Simulation summary

gaseous SMe⁺, cation of: methanethiyl radical by ωB97M-V//ωB97X-D3(BJ) -> ground-state spin multiplicity 3
gas-phase reaction MgEt2 → MgHEt + C2H4 by PBE0-D3(BJ) -> magnitude of the transition state's imaginary frequency 714 cm-1, C-H distance in the transition state (breaking bond) 1.733 Å, Mg-C distance in the transition state (breaking bond) 2.258 Å, Mg-H distance in the transition state (forming bond) 1.799 Å